{"compound": "amorphous InGaZnO4 with a low mass density of 5.53 g cm⁻³", "system": "O atom (bonded to 2 Ga and 1 Zn; 2.64 Å from the defect) at an O vacancy holding two H (charge +2; as one H on metal and a hydroxyl; the missing O was bonded to 1 In, 1 Ga and 1 Zn; nearest metals Zn at 1.9 Å, In at 2.1 Å, Ga at 2.7 Å, Zn at 3.4 Å and Zn at 3.4 Å)", "method": "HSE06 on r2SCAN geometries", "remark": "such values missed their lab check; a learned potential made the glass", "quadrupole coupling C_Q of ¹⁷O [MHz]": 6.04}
{"compound": "amorphous 1:1:2 indium-gallium-zinc oxide", "system": "O atom (bonded to 2 In and 2 Zn; 3.63 Å from the defect) at interstitial H (charge -1; as a hydroxyl; nearest metals Ga at 2.5 Å, Zn at 2.8 Å, In at 2.9 Å, Ga at 3.0 Å and Zn at 3.3 Å)", "method": "r2SCAN", "remark": "such values missed their lab check; a learned potential made the glass; metals trap two of the electrons, and in HSE06 such forms are almost never as stable as charge +1; includes a lasting rearrangement of the glass", "quadrupole coupling C_Q of ¹⁷O [MHz]": 3.18, "field-gradient asymmetry η": 0.35}
{"compound": "amorphous In-Ga oxide (In:Ga = 1:1)", "system": "O atom (bonded to 1 In and 2 Ga; 3.57 Å from the defect) at interstitial H (charge +1; as a hydroxyl; nearest metals In at 2.7 Å, In at 2.7 Å, In at 2.9 Å, Ga at 2.9 Å and In at 3.0 Å)", "method": "r2SCAN", "remark": "such values missed their lab check; a learned potential made the glass", "quadrupole coupling C_Q of ¹⁷O [MHz]": 5.67, "field-gradient asymmetry η": 0.33}
{"compound": "amorphous 1:3:6 indium-gallium-zinc oxide", "system": "O atom (neighbours Ga at 1.79 Å (which has 4 O), Zn at 1.89 Å (4 O), Zn at 1.92 Å (3 O); 2.54 Å from the defect) at interstitial H (charge -1; as H on metal; nearest metals Zn at 1.7 Å, Zn at 1.7 Å, Ga at 2.6 Å, Zn at 2.7 Å and Ga at 3.0 Å)", "method": "r2SCAN", "remark": "such values missed their lab check; a learned potential made the glass; usually not the lowest form at this charge", "quadrupole coupling C_Q of ¹⁷O [MHz]": 3.76, "field-gradient asymmetry η": 0.70}
{"compound": "a-In-Zn-O (cation ratio In:Zn = 1:1)", "system": "O atom (bonded to 2 In and 2 Zn; 2.94 Å from the defect) at interstitial H (charge -1; as a hydroxyl; nearest metals Zn at 2.4 Å, Zn at 2.4 Å, Zn at 2.5 Å, In at 2.7 Å and In at 3.0 Å)", "method": "LAK on r2SCAN geometries", "remark": "such values missed their lab check; a learned potential made the glass; it may ionize in a larger cell; metals trap two of the electrons, and in HSE06 such forms are almost never as stable as charge +1", "quadrupole coupling C_Q of ¹⁷O [MHz]": 3.29}
{"compound": "a-Ga2O3", "system": "O atom (bonded to 3 Ga; 3.38 Å from the defect) at interstitial H (charge +1; as a hydroxyl; nearest metals Ga at 2.5 Å, Ga at 2.6 Å, Ga at 2.9 Å, Ga at 3.0 Å and Ga at 3.3 Å)", "method": "r2SCAN", "remark": "such values missed their lab check; a learned potential made the glass", "quadrupole coupling C_Q of ¹⁷O [MHz]": 6.12, "field-gradient asymmetry η": 0.67}
{"compound": "amorphous In-Ga-Zn oxide (In:Ga:Zn = 3:1:2)", "system": "O atom (bonded to 2 In, 1 Ga and 1 Zn at 1.87 to 2.34 Å), defect-free, quenched sample 6", "method": "r2SCAN with semicore states", "remark": "such values missed their lab check; a learned potential made the glass; the sign means little, as η is near 1", "quadrupole coupling C_Q of ¹⁷O [MHz]": 2.29}